{"compound": "bare Si0.5Ge0.5(100) in the p(2×2) buckled-dimer reconstruction", "system": "C atom (bonded to 2 C and O) of intact adsorbed acetylacetone (enol), coverage 0.82 per nm²", "method": "HSE06 ΔSCF on r²SCAN+rVV10 geometries", "remark": "not checked against measurements; one random arrangement of the alloy; less sure, as electrons probably drifted into a level that the hole pulls down", "core-level C 1s binding-energy shift (relative to C bonded to O and 2 C in gaseous Hacac, 1.31, 1.38 and 1.49 Å from its heavy neighbours) [eV]": -2.12}
{"compound": "Mn at the Σ3(111)[1-10] symmetric tilt CTB of fcc Ir", "system": "substituting for Ir, 3.12 solute atoms per nm²", "method": "PBEsol + Landauer transport", "remark": "the same calculation in r2SCAN missed its lab check on pure metals' clean boundaries; what a magnetic solute adds depends strongly on the functional; may not be converged", "specific resistance of one spin channel alone (spin up) [fΩ m²]": 0.354, "specific resistance of one spin channel alone (spin down) [fΩ m²]": 0.668}
{"compound": "CZr", "space_group": "Fm-3m", "system": "Ag at the Zr position (Ag_Zr), rich limits set by the pure elements or spontaneous vacancies, ignoring other compounds", "method": "PBEsol on r²SCAN geometries", "remark": "not checked against measurements", "solution energy (Zr-rich, Ag from bulk Ag) [eV]": 6.40, "solution energy (C-rich, Ag from bulk Ag) [eV]": 5.43}
{"compound": "α-cristobalite SiO2(101) surface with 4.9 single silanol groups/nm²", "system": "reaction O-Ta(NMe2)4* + NH2 → O-Ta(NMe2)3(NMeCH2)* + NH3 (hydrogen abstraction by a radical; following O-H* + Ta(NMe2)5 → O-Ta(NMe2)4* + HNMe2; the grafted Ta is bonded to one O of the surface), 1.63 nm² cell", "method": "r²SCAN+rVV10", "zero-point correction to the activation barrier (from the adsorbed state) [eV]": -0.01, "zero-point correction to the transition-state energy (relative to the separated reactants) [eV]": 0.02, "zero-point correction to the reaction energy (from the separated reactants to the separated products) [eV]": 0.05}
{"compound": "zinc-blende InP", "space_group": "F-43m", "system": "C on P's site next to a vacancy of P, charge +1, spin 1/2, about Cs symmetry, nucleus: P with 4 In at 2.54 to 2.59 Å, 2.54 Å from the atom with the most spin, mean of 2 alike", "method": "HSE06", "remark": "this charge is never the stable one; the isotropic part lacks core polarization", "principal ³¹P hyperfine value (smallest in size) [MHz]": 15.2, "principal ³¹P hyperfine value (middle in size) [MHz]": 16.9, "principal ³¹P hyperfine value (largest in size) [MHz]": 41.7}
{"compound": "wurtzite AlN", "space_group": "P63mc", "system": "Hf on Al's site next to Ti on Al's site, charge 0, spin 1, about C1 symmetry, nucleus: Ti with 4 N at 1.99 to 2.11 Å, part of the defect and with the most spin", "method": "DD-PBE0 on HSE06 geometries", "remark": "not checked against measurements", "quadrupole coupling eQVzz/h of ⁴⁷Ti [MHz]": -37.1}
{"compound": "amorphous In-Zn mixed oxide with a molar In-to-Zn ratio of 1:5", "system": "O atom (bonded to 1 In and 2 Zn; to 1 In and 3 Zn without the defect; 2.71 Å from the defect) at an O vacancy holding two H (charge 0; as two H on metals; the missing O was bonded to 4 Zn; nearest metals Zn at 1.7 Å, Zn at 2.0 Å, Zn at 2.1 Å, Zn at 2.6 Å and In at 3.1 Å)", "method": "r2SCAN", "remark": "not checked against measurements; a learned potential made the glass; with the core hole its sign may differ", "initial-state O 1s binding-energy shift (relative to its element's mean in the defect-free film) [eV]": -0.14, "initial-state O 1s binding-energy shift (relative to the same atom without the defect) [eV]": -0.11}
{"compound": "H interstitial near the Si(111) interface with SiO2", "system": "2.0 Å into the amorphous SiO2 from interface 1, bonded to 1 O at charge +1, bonded to 1 Si at charge -1", "method": "r2SCAN", "remark": "one site in one model; its rebonding leaves an atom further out short of a bond; the defect moves or rebonds away from this site; its depth differs with its charge; the same calculation in HSE06 missed its lab check", "transition level above valence band of Si (0/-1) [eV]": 0.75}